| Crystal | Symmetry | Theory | Energy of mixing from ZnInSiN3 and MgInSiN3 in the Cc structure [meV/atom] |
|---|---|---|---|
| triclinic In2MgN6Si2Zn | P1 | DFT-r2SCAN | 0.657 |